First-principles data

formula, space group, case, method, remark, result
SiHCl3 on Ni/Si-terminated NiSi(111) with 7.8 preadsorbed Ni atoms/nm², -, supercell area of 1.16 nm², optB88-vdW//rev-vdW-DF2, the same calculation in rev-vdW-DF2 missed its lab check on clean surfaces; an adsorbed state may be short-lived; it may split as it lands; it binds differently on the clean surface, change in adsorption energy from the clean surface (positive if weaker) -1.07 eV
reaction Al(N(CH3)2)3I* → Al(N(CH3)2)2I* + N(CH3)2* on Al/Cu-terminated θ-CuAl2(101), -, -, optB88-vdW//rev-vdW-DF2, the same calculation in rev-vdW-DF2 missed its lab check, activation barrier from the adsorbed reactant 0.12 eV
clean GaSb (110) facet, -, "neutral Si atom on Ga's site, 1.58 nm² supercell", rev-vdW-DF2//r2SCAN+rVV10, r2SCAN+rVV10 missed its lab check, segregation energy from the sixth atomic layer to the top atomic layer (negative if favourable) -0.35 eV; segregation energy from the sixth atomic layer to the second atomic layer (negative if favourable) -0.12 eV; segregation energy from the sixth atomic layer to the third atomic layer (negative if favourable) -0.10 eV; segregation energy from the sixth atomic layer to the fourth atomic layer (negative if favourable) 0.03 eV
a single Ru adatom at a close-packed step of Pd(100), -, -, transition-state theory on RPBE with PBEsol's prefactor, "the same calculation in r2SCAN+rVV10 missed its lab check on barriers; the adatom is metastable, as it's lower once it enters or rearranges the surface; the slab's magnetism may be an artefact", rate per path of hopping on the terrace (25 °C) 1.6e-05 s⁻¹; rate per path of hopping on the terrace (100 °C) 0.047 s⁻¹; rate per path of hopping on the terrace (250 °C) 440 s⁻¹; rate per path of hopping on the terrace (400 °C) 69000 s⁻¹
fluorinated m-HfO2(-111) slab with 18.3 F atoms per nm² of surface, -, "Mo atom (bonded to 6 F) of intact adsorbed MoF6, at a coverage of 0.76/nm²", HSE06 ΔSCF on r2SCAN+rVV10 geometries, "its lab check passed, but had no case like this; the surface is metastable, as it has a lower form; its calibration, in a metal, may not carry over; a bond of the surface opens; less sure, as electrons probably drifted into a level that the hole pulls down; functionals disagree widely; less sure for a transition metal in a compound", "core-level Mo 3d5/2 binding energy (from the vacuum level of the adsorbate-free surface, calibrated to one measured line) 243.99 eV"
amorphous Ga-Zn oxide (Ga:Zn = 1:5), -, "O atom (bonded to 1 Ga and 3 Zn; 3.32 Å from the defect) at interstitial H (charge -1; as a hydroxyl; nearest metals Zn at 2.2 Å, Zn at 2.3 Å, Zn at 2.3 Å, Zn at 2.4 Å and Zn at 2.5 Å)", DFT (r2SCAN), "not checked against measurements; a learned potential made the glass; it may ionize in a larger cell; metals trap two of the electrons, and in HSE06 such forms are almost never as stable as charge +1; without the cell's charged background, about 0.2 eV higher per unit of positive charge; with the core hole its sign may differ", initial-state O 1s binding-energy shift (relative to its element's mean in the defect-free film) -0.01 eV; initial-state O 1s binding-energy shift (relative to the same atom without the defect) 0.20 eV
reaction AlCpCl* → Al(Cp)* + Cl* on Al-terminated NiAl(100), -, -, rev-vdW-DF2, "this method missed its lab check; an adsorbate's ring lies on the surface, and has nearly left its metal", activation barrier from the adsorbed reactant 0.41 eV
non-centrosymmetric orthorhombic Pca21 ZrO2 co-substituted with N on 3.12% of the anion positions and H on 3.12% of the anion positions, -, "Zr32O60N2H2 simulation cell under stress-free conditions, homogeneous 180° switching with the roles of the ferroelectric and spacer layers reversed", HSE06 on r2SCAN+rVV10 geometries, not checked against measurements, switching barrier 50.9 meV per formula unit
α-cristobalite SiO2(101) with 4.9 single silanols per nm², -, "band of the bend of OH bonded to Si (mixed with the Si-O stretch of OH bonded to Si; motion of the slab's own bonds; the 4th highest in wavenumber of 6 such; one mode per cell) at the reacting site before the step Si-O-H* + HfCl4 → Si-O-HfCl3* + HCl (earlier: SiCl4 binds at O-H and loses Cl as HCl, then H2O replaces the grafted group's Cl with OH, releasing HCl (three times)), 1.6 nm² cell", rev-vdW-DF2, not checked against measurements, "infrared intensity (per cell, field normal to the surface) 0.1 km/mol"
Si–H bond cleavage in the silicon cluster model Si(SiH3)3-H by HF2⁻ in aqueous solution, -, "without additional explicit water molecules, etchant 1 mol L⁻¹, associative route", ωB97M-V/SMD//B3LYP-D4, this method missed its lab check; with so few waters the barrier may be far off, "Gibbs energy barrier at 25 °C (largest rise from the reactants or any minimum reached first) 74.6 kJ/mol; log10 of the Eyring rate per bond in s⁻¹ (25 °C, 1 mol/L of etchant) -0.3; log10 of the second-order Eyring rate constant per bond in L mol⁻¹ s⁻¹ (25 °C, dilute limit) -0.3"
polar o-phase (Pca21) ZrO2 (001) film with 6 layers of metal ions and vacuum on both sides, -, "polar axis [001], (1×2) surface cell of 53 Å² with 3 × (OH⁻ adsorbed on the P+ surface, H⁺ on the P− surface)", HSE06 on r2SCAN+rVV10 geometries, "not checked against measurements; includes the effect of the field from its faces' net charge; rough, as the bare film leaves this phase", "energy change from the bare film (per pair of charges put on the faces, taking up H2O, negative if favorable) -1.180 eV"
polar orthorhombic HfO2 (space group Pca2_1) with 6.25% of the cations replaced by Ba and 12.5% by Nb, -, "stress-free, Hf26Nb4Ba2O64 SQS supercell, one configuration", DFT-PBEsol, not checked against measurements, mean optical permittivity 5.42
amorphous In-Zn-O with In:Zn = 1:3, -, "O atom (bonded to 1 In and 3 Zn; 3.05 Å from the defect) at an O vacancy (charge +2; the missing O was bonded to 1 In and 3 Zn; nearest metals Zn at 2.3 Å, Zn at 2.3 Å, Zn at 2.5 Å, In at 2.5 Å and Zn at 3.1 Å)", HSE06 on r2SCAN geometries, such values missed their lab check; a learned potential made the glass; includes a lasting rearrangement of the glass, quadrupole coupling C_Q of ¹⁷O -0.64 MHz
tetragonal SrTiO3, I4/mcm, "Tc on Ti's site, charge +2, spin 1/2, about C1 symmetry, nucleus: Tc with 6 O at 1.82 to 1.98 Å, part of the defect and with the most spin", DD-PBE0 on HSE06 geometries, some of the distortion may be the host's own, net spin on the atom (in its Voronoi cell) 0.689 electrons
"(OH + H)/Si0.5Ge0.5(100) (Si–OH and Ge–H on each dimer, alternate sides of the row)", -, "surface Si atom (bonded to H, Si and 2 Ge; 1.6 Å below the adsorbate-free surface's top heavy atom) beside reacted SiHCl3 (split into Cl3HOSi (with OH from the slab, with no bond to the surface) and H (on Si)), at a coverage of 0.82/nm²", PBEsol ΔSCF on r2SCAN+rVV10 geometries, "its lab check passed, but had no case like this; one random arrangement of the alloy; other products may be lower", "core-level Si 2p3/2 binding energy (from the vacuum level of the adsorbate-free surface, calibrated to one measured line) 103.86 eV; core-level Si 2p3/2 binding-energy shift (relative to the substrate's own line) 0.10 eV"
[Ag(C2H2N3)(H2O)](aq) + C2H2N3⁻(aq) ⇌ [Ag(C2H2N3)2]⁻(aq) + H2O, -, "ligand, in any protonation state: 1,2,4-triazole", ωB97M-V/SMD//B3LYP-D4 with 12 explicit outer waters, this method missed its lab check; the method's mean absolute error on like measurements is 2.5 log units, log10 of the binding constant at 25 °C 5.5; standard Gibbs energy of reaction at 25 °C -31.3 kJ/mol